Computed values

- slab of Al0.25Ga0.75N with Si3N4-covered polar faces, Al atom (bonded to 3 N at 1.89 to 1.95 Å; 1.8 Å from the defect's centre; 5.8 Å into the Al0.25Ga0.75N from the interface at the metal face (0001) of Al0.25Ga0.75N) at an N vacancy (charge 0; spin moment 1 μB; 5.8 Å into the Al0.25Ga0.75N from the interface at the N face (000-1) of Al0.25Ga0.75N) in a stack: PBEsol ΔSCF on HSE06 geometries (remark: atoms' shifts narrowly missed their lab check; one small model of the interface; the frozen core made Al's shifts 12% off in test molecules) ΔE_B^initial(Al 2p) vs. the same atom without the defect 0.50 eV, core-hole screening contribution to the Al 2p shift with respect to the same atom in the absence of the defect -0.48 eV
- Co(CO)3(NO)* ⟶ Co(CO)3* + NO* on Al/Co-terminated CoAl(110) with a CO areal density of 4.4 per nm², 0.91 nm² cell: harmonic transition-state theory on optB88-vdW//rev-vdW-DF2 (remark: the same calculation in rev-vdW-DF2 missed its lab check on clean surfaces' barriers; the saddle has no imaginary mode on a rigid slab; may be too fast, as any rise to the separated fragments isn't counted) log10(k_f/s⁻¹) at 200 °C 9.9, log10(k_f/s⁻¹) at 300 °C 10.5, log10(k_f/s⁻¹) at 400 °C 10.8, decadic logarithm of the reactive sticking coefficient at 300 °C in the absence of blocking by the layer 0.0
- the first transition state in the aqueous cleavage of the Si-Si bond of SiH2(NH2)-SiH3 (a cluster model of silicon-rich nitride) by F⁻, 3 further explicit waters, etchant at 1 mol/L, associative path; at this point: Si-F forms: B3LYP-D4/C-PCM Si-Si bond distance (bond to the leaving group) 2.397 Å, magnitude of the imaginary frequency ν‡ 109 cm⁻¹, length of the partially formed Si-F bond 2.181 Å, entering group–reaction centre–leaving group angle 178 °
- gaseous Sr(O2CH), name: (formato)strontium: G0W0@ωB97X-D3(BJ)//ωB97X-D3(BJ) (remark: not checked against measurements) BE of occupied level 1 (levels counted from the highest, degeneracies grouped) 5.5 eV, BE of occupied level 2 (levels counted from the highest, degeneracies grouped) 11.0 eV, BE of occupied level 3 (levels counted from the highest, degeneracies grouped) 11.3 eV, BE of occupied level 4 (levels counted from the highest, degeneracies grouped) 14.8 eV, BE of occupied level 5 (levels counted from the highest, degeneracies grouped) 15.7 eV, BE of occupied level 6 (levels counted from the highest, degeneracies grouped) 16.5 eV
- aqueous-phase [Fe(CH2N5)(OH)(H2O)4], octahedral, quintet, ligand bound by 1 ring N; ligand, in any protonation state: 5-aminotetrazolate: B3LYP-D4/C-PCM with no outer waters bond distance between the iron centre and the N donor in the ligand ring 2.138 Å, d(Fe–OH) 1.937 Å, shortest Fe–OH2 bond length 2.254 Å, d_max(Fe–OH2) 2.327 Å
- an extra Co atom in amorphous Sc2O3, charge -1, mean over cells' lowest sites: r2SCAN meta-GGA (remark: a learned potential made the glass) Bader charge of Co -0.07 e, total magnetic moment 0.0 μB
- zinc blende GaN with Zn on 25% of the cation sites and Mo on 8.33% of the cation sites, stress-free, one quasi-random Ga32Zn12Mo4N48 cell: r2SCAN+rVV10 effective coordination number of N 3.8, average bond distance of N to its bonded neighbors 1.951 Å
- reaction Co(tmeda)Cl2* → Co(tmeda)Cl* + Cl* on Si-terminated CoSi2(111) precovered with 2.7 N(CH3)2 per nm², 1.49 nm² cell, tmeda: tetramethylethylenediamine: optB88-vdW//rev-vdW-DF2 (remark: the same calculation in rev-vdW-DF2 missed its lab check on clean surfaces' barriers; only an estimate, as no saddle converged) saddle-point energy with respect to the gaseous reactant -1.92 eV
- monoclinic hafnium(IV) oxide, complex formed by a N substitutional on O and a Ta substitutional on Hf (N_O–Ta_Hf), charge +1, spin 1/2, on the O site with 3 Hf at a mean 2.08 Å, about C1 symmetry, nucleus: Hf with 6 O at 2.03 to 2.24 Å and 1 N at 2.22 Å, 2.22 Å from the atom with the most spin: HSE06 hybrid DFT (remark: hardly checked against measurements for such a metal; this charge is never the stable one; the isotropic part lacks core polarization) ¹⁷⁷Hf HFC principal value A_ii (lowest in magnitude) -15.1 MHz, ¹⁷⁷Hf principal hyperfine coupling constant (middle by magnitude) -15.5 MHz, ¹⁷⁷Hf HFC principal value A_ii (greatest in magnitude) -17.1 MHz
- wurtzite AlN (space group P63mc), C on N's site next to Mg on Al's site, charge 0, spin 1, about Cs symmetry, nucleus: N with 4 Al at 1.87 to 1.92 Å, 3.11 Å from the atom with the most spin, mean of 2 alike: DD-PBE0 on HSE06 geometries (remark: the ground state is unsure) isotropic ¹⁴N hfcc 1.97 MHz, ¹⁴N anisotropic hyperfine constant b (A∥ = a + 2b) 1.83 MHz, C_Q(¹⁴N) 0.44 MHz, atomic spin population (Voronoi partitioning) 0.062 electrons
- beta-gallium sesquioxide, complex formed by a Be substitutional on Ga and a Ti substitutional on Ga (Be_Ga–Ti_Ga), in its lowest form at each charge: HSE06 hybrid DFT (remark: the supercell may bias an open shell's anisotropy; not checked against measurements) gradient of formation energy against tensile biaxial strain, (001) plane, charge +1, p-type limit (E_F at VBM) 128 meV/%, strain coefficient of the formation energy for uniaxial stress along [100], tension positive, charge state q = +1, E_F = VBM 37 meV/%
- organosilicate glass (SiCOH) with 25% of its bridges as Si-CH2-Si (Si32C16O48H32 model), reaction Si-C + H2S → Si-SH + H-C of one molecule with one Si-C bond, at one 1.84 Å bond picked as typical, with the attacked Si bonded to 3 O and 1 C, and the leaving C to 2 H and 2 Si at angles of 110°, 110° and 110° to the bond: transition-state theory on r2SCAN+rVV10 (remark: not checked against measurements; the glass is a bond-switching model; other bonds change too; may be several orders of magnitude too high; no tunnelling or back reaction) log10 of the first-order rate constant in s⁻¹ at 25 °C for a molecule adjacent to the bond -40.4, log₁₀ of the pseudo-first-order rate constant per bond in s⁻¹, in equilibrium with gas at 1 bar and 25 °C -40.5